We ran GGA-PBEsol on the band of the Si-O stretch of OH bonded to Si (mixed with the bend of OH bonded to Si; motion of the slab's own bonds; 5 modes per cell) at the reacting site before the step O-SiMe3* + SiCl4 → O-SiCl3* + SiMe3Cl (earlier: SiMe3(NMe2) binds at O-H and loses NMe2 as HNMe2) on (101) surface of α-cristobalite SiO<sub>2</sub> with 4.9 Q³ silanols/nm² (1.6 nm² supercell) (remark: such values missed their lab check in r2SCAN+rVV10) and found that its intensity-weighted average harmonic wavenumber is 903 cm⁻¹. When a gain peak (mostly the O-H stretch of hydrogen-bonded OH bonded to two Hf) in the infrared difference spectrum (after less before, reacting groups only, field normal to the surface, 20 cm-1 line width) of the step O-H* + SiH3(NSi2H6) → O-SiH3* + disilazane on hydroxylated monoclinic HfO2(-111), with 2.3 terminal OH and 2.3 bridging OH per nm² (1.3 nm² cell) is calculated with r²SCAN+rVV10 (remark: such values missed their lab check in r2SCAN+rVV10; the product may have lower forms), the harmonic wavenumber is 3231 cm⁻¹. When the band of the bend of SiH bonded to three Si (8 modes per cell) beside the reacting site before the step BCl3(g) → BCl2* + Cl* (at two bonded surface atoms (bare Si and bare Si)) on (110)-oriented silicon with hydrogen surface termination outside the reaction site (1.3 nm² supercell) is calculated with GGA-PBEsol, the intensity-weighted average harmonic wavenumber is 593 cm⁻¹. When the band of the antisymmetric deformation of CH3 bonded to In (mixed with the antisymmetric deformation of CH3 bonded to Ru; 4 modes per cell) at the reacting site after the step InMe3 → InMe2* + Me* on O/Ru(0001) at θ = 1/4 ML, hcp hollow sites, (2×2) (1.0 nm² supercell) is calculated with r²SCAN+rVV10 (remark: such values missed their lab check in r2SCAN+rVV10; the product may have lower forms), the intensity-weighted average harmonic wavenumber is 1431 cm⁻¹ and the harmonic wavenumber ν̃ of the deuterated analogue (D instead of H) is 1037 cm⁻¹. When the band of the symmetric N-H stretch of weakly hydrogen-bonded NH2 bonded to Si (one mode per cell) at the reacting site before the step N-H* + SiCl4 → N-SiCl3* + HCl on β-Si<sub>3</sub>N<sub>4</sub>(0001) with NH<sub>2</sub> and NH coverages of 6.0 and 6.0 nm⁻² (1.5 nm² supercell) is calculated with rev-vdW-DF2 (remark: such values missed their lab check in r2SCAN+rVV10), the harmonic wavenumber is 3392 cm⁻¹. When the band of the Zr-O stretch of OH bonded to In and Zr (one mode per cell) at the reacting site before the step O-ZrCl3* + H2O → O-ZrCl2(OH)* + HCl (earlier: ZrCl4 binds at O-H and loses Cl as HCl) on amorphous InGaZnO4 with 6.9 OH per nm² (1.2 nm² cell) is calculated with rev-vdW-DF2 (remark: such values missed their lab check in r2SCAN+rVV10; one small patch, and a learned potential made the glass; other bonds also changed, which the equation doesn't show; less sure, as it couples to atoms that were held), the harmonic wavenumber is 573 cm⁻¹.